Crystal; Space group; Theory; net magnetic moment μ [μB per atom]
InCl (indium(I) chloride); Fm-3m; r²SCAN+rVV10; 0.00